crystal; space group; case; functional; change of the net moment by a vacancy [μB]
Sc₂TeO₆ (scandium tellurate); P321; neutral scandium vacancy defect (VSc); r2SCAN; 1
ZrAsS; Immm; neutral sulfur vacancy defect (VS); r2SCAN+rVV10; 0.00
ordered Ga₀.₂₅Al₀.₇₅N; Pm; neutral aluminum vacancy defect (VAl); r2SCAN; 3
ordered Hf₀.₇₅Zr₀.₂₅O₂; P1̄; neutral oxygen vacancy defect (VO); r2SCAN; 0.00
Ba₉Nb₁₀O₃₀; P1̄; neutral niobium vacancy defect (VNb); r2SCAN; 0.00
perovskite lanthanum lutetium oxide; -; neutral oxygen vacancy defect (VO); HSE06; 0.00
MgSc₂S₄ (magnesium scandium sulfide); Fd3̄m; neutral sulfur vacancy defect (VS); r2SCAN+rVV10; 0.00
Ba₂Ir₃O₈; C2/m; neutral oxygen vacancy defect (VO); r2SCAN; 0.00